K2Li2US4 (space group C2/m) / DFT (r2SCAN) / electric field gradient V_zz at K: -0.63 ×10²¹ V/m² / K quadrupolar asymmetry parameter η_Q: 0.31 / magnitude of C_Q(K): 0.922 MHz / highest K NQR frequency: 0.468 MHz / electric field gradient V_zz at Li: -0.037 ×10²¹ V/m² / Li quadrupolar asymmetry parameter η_Q: 0.55